Nb2C (space group Pnnm) by r²SCAN -> mean atomic volume 14.0 Å^3/atom
Pb2ZnPd2 (space group Cmce) by r2SCAN+rVV10 -> mean atomic volume 19.9 Å^3/atom
Ta5B2C4 (space group P-6m2) by r²SCAN -> bulk modulus B0 333 GPa
Ti24CsO6N21 (space group Cm) by r²SCAN -> magnetic moment per atom 0.00 μB per atom
Ga6AgBr6Cl5 (space group P1) by r2SCAN+rVV10 -> magnetic moment per atom 0.00 μB per atom
Al2Si2O7 (space group Aea2) by HSE06 -> calculated lowest direct bandgap 6.35 eV
WTi5Zr3AlO20 (space group P-1) by r²SCAN -> magnetic moment per atom 0.00 μB per atom
VTaSi (space group P-62m) by r²SCAN -> mean atomic volume 14.7 Å^3/atom